DFT results

compound & space group & theory & result \\
\hline
La$_4$MgGe$_2$ & #9 & r2SCAN & electrons per atom (filled shells, Ge 4p) 3.0; band centre from the Fermi level (filled shells, Ge 4p) -1.78 eV \\
Cs$_2$ZnH$_4$ & #62 & r2SCAN & shear modulus 9.2 GPa; Young's modulus 22.9 GPa; Poisson ratio 0.24; density 3.72 g/cm³; hydrostatic bulk modulus 14.7 GPa; universal anisotropy index 0.13 \\
InVF$_6$ & #163 & r²SCAN+U & magnetisation 0.22 T \\
YRh$_2$Cu$_3$ & #191 & r2SCAN & absorption of a small sphere in water (400 to 700 nm) 15 μm²/μm³; absorption of a small sphere in water (700 to 1350 nm) 4.2 μm²/μm³ \\
Tl$_2$VBrCl$_5$ & #44 & HSE06 & theoretical band gap 1.7 eV \\
C$_{16}$H$_{12}$ClN$_3$S & #2 & r²SCAN+rVV10 & nearest neighbours (C–H) 1.08 Å; nearest neighbours (C–N) 1.29 Å; nearest neighbours (C–C) 1.38 Å; nearest neighbours (C–S) 1.73 Å; nearest neighbours (C–Cl) 1.74 Å \\
ZrTaPd$_{14}$ & #123 & r2SCAN & unscreened plasma energy of free electrons 4.17 eV; least unscreened plasma energy over polarisations 3.56 eV; lowest plasmon 8.63 eV; plasmonic quality −ε1/ε2 at 633 nm 0.03; sunlight absorbed by an opaque piece 38 %; daylight through a 10 nm film 15 % \\
TaRhAuZn & #99 & r2SCAN & mean Bader charge (Ta) 1.19 e; mean Bader charge (Rh) -0.85 e; mean Bader charge (Au) -0.79 e; mean Bader charge (Zn) 0.45 e \\
Ba$_3$Pt$_4$Sb$_4$ & #71 & r²SCAN+rVV10 & states at the Fermi level per eV per atom of its element (Ba 5d) 0.21; states at the Fermi level per eV per atom of its element (Pt 5d) 0.27; states at the Fermi level per eV per atom of its element (Sb 5s) 0.033; states at the Fermi level per eV per atom of its element (Sb 5p) 0.35 \\
Cu$_4$ZrSe$_4$ & #121 & r2SCAN & bulk over shear modulus 2.13; longitudinal sound speed 4.30 km/s; transverse sound speed 2.31 km/s; mean sound speed 2.58 km/s; Debye temperature 279 K; minimum lattice thermal conductivity 0.66 W/(m K) \\
Y$_6$P$_3$Se$_2$S & #12 & r2SCAN & states at the Fermi level 0.33 per eV per atom \\
TiNiSi-type DyPdAl & - & r2SCAN & interband ε2 (0.5 eV) 45; interband ε2 (0.75 eV) 36; interband ε2 (1 eV) 38; interband ε2 (1.25 eV) 36; interband ε2 (1.5 eV) 30; interband ε2 (2 eV) 18 \\
Y6GeTe2S3 & C2/m & r2SCAN & plasma frequency 3.32 eV; rms Fermi velocity 5.35 ×10⁵ m/s; resistivity times mean free path 24.6 ×10⁻¹⁶ Ω m²; lowest plasma frequency 3.08 eV; highest plasma frequency 3.49 eV; resistivity times mean free path along best axis 21.8 ×10⁻¹⁶ Ω m² \\
Mg2TeO5 & C2/c & r²SCAN shifted to the HSE06 gap & onset of direct absorption at 1 per μm 4.78 eV; theoretical onset above band gap 0.37 eV; onset of direct absorption at 10 per μm 5.44 eV; direct absorption at 589 nm 0.00 per μm; efficiency of an ideal solar cell 0.5 μm thick by direct absorption 0.0 % \\
Pt7ZnGe2 & I4/mmm & r2SCAN & unscreened plasma energy of free electrons 3.88 eV; lowest plasmon 21.17 eV; plasmonic quality −ε1/ε2 at 633 nm 0.17; sunlight absorbed by an opaque piece 35 %; daylight through a 10 nm film 18 %; width of hyperbolic range 0.00 eV \\
Ca2FeTaO6 & P21/m & r²SCAN+U & bulk over shear modulus 1.84; longitudinal sound speed 7.16 km/s; transverse sound speed 4.02 km/s; mean sound speed 4.48 km/s; Debye temperature 586 K; minimum lattice thermal conductivity 1.6 W/(m K) \\
BaPtAg$_2$In$_4$ & #166 & r2SCAN & unscreened plasma energy of free electrons 5.01 eV; least unscreened plasma energy over polarisations 1.97 eV; lowest plasmon 10.54 eV; plasmonic quality −ε1/ε2 at 633 nm 0.32; sunlight absorbed by an opaque piece 36 %; daylight through a 10 nm film 25 % \\
Ni5AlSb & P4/mmm & r2SCAN & bulk modulus 169 GPa \\
CrHf$_3$S$_6$ & #148 & r2SCAN & resistivity times mean free path along worst axis 506 ×10⁻¹⁶ Ω m² \\
Ti2C & Fd-3m & r2SCAN & colour CIELAB (L*) 76; colour CIELAB (a*) 1; colour CIELAB (b*) 19; colour CIELAB (C*) 19 \\
Zr$_2$Co$_3$Zn & #166 & r2SCAN & bulk modulus 137 GPa \\
niobium disulfide & #166 & r²SCAN+rVV10 & quadrupole coupling size (S) 2.64 MHz; highest NQR line (S) 1.32 MHz \\
Cs$_2$KZnF$_6$ & #225 & r2SCAN & permittivity at 633 nm (ε1) 2.7; permittivity at 633 nm (ε2) 0.01 \\
ScTiCu4Zn2 & P4/mmm & r2SCAN & bulk modulus 127 GPa \\
Ba$_3$Ir$_2$O$_7$ & #139 & r2SCAN & states at the Fermi level per eV per atom of its element (Ba 5d) 0.072; states at the Fermi level per eV per atom of its element (Ir 5d) 1.41; states at the Fermi level per eV per atom of its element (O 2p) 0.27 \\
Sc3Co2Zn & P4/mmm & r2SCAN & volume 17 Å³ per atom \\
AuSn$_3$Te$_4$ & #160 & r²SCAN+rVV10 & unscreened plasma energy of free electrons 2.26 eV; least unscreened plasma energy over polarisations 1.85 eV; lowest plasmon 14.33 eV; sunlight absorbed by an opaque piece 44 %; daylight through a 10 nm film 13 %; width of hyperbolic range 0.00 eV \\
Ca2RhGe2 & C2/m & r2SCAN & resistivity times mean free path along worst axis 63.0 ×10⁻¹⁶ Ω m² \\
MgHgSe$_2$ & #156 & r²SCAN+rVV10 & volume 25 Å³ per atom \\
CaMnOSe & #36 & r2SCAN & mean spins with what they induce (Mn) 5 μB \\
Y$_3$Mg$_3$AgGa$_2$ & #189 & r2SCAN & width of hyperbolic range 0.00 eV; mean interband ε2 from 800 to 2500 nm 32 \\
AgCrHfSe$_4$ & #74 & HSE06 & theoretical band gap 1.2 eV \\